DD-PBE0 on HSE06 geometries run on bixbyite In2O3 (Ia-3), N on O's site next to Zn on In's site, charge +3, spin 1/2, on the In site with 6 O at a mean 2.19 Å, about C1 symmetry, nucleus: In with 6 O at 2.11 to 2.29 Å, 3.1 Å from the atom with the most spin finished: CQ(¹¹⁵In) = 203 MHz, Voronoi spin population of the atom = 0.007 electrons